DFT results

Crystal; Symmetry; Case; Theory; m_h* (harmonic average over directions) [m_0]
C18H4Br4N4S4; P-1; under 2 GPa; r²SCAN+SOC; 1.249